{"formula": "quartz (SiO2)", "sg": "P3221, no. 154", "case": "Na-N pair (Na_i–N_O), charge +1, spin 1/2, about C1 symmetry, nucleus: Na with 5 O at 2.16 to 2.53 Å and 1 N at 2.43 Å, part of the defect, 2.43 Å from the atom with the most spin", "xc": "HSE06", "remark": "the isotropic part lacks core polarization", "²³Na HFC principal value A_i (smallest in magnitude) [MHz]": -3.31, "principal ²³Na hyperfine coupling constant (intermediate in magnitude) [MHz]": -5.22, "largest-magnitude principal value of the ²³Na hyperfine tensor [MHz]": -5.69}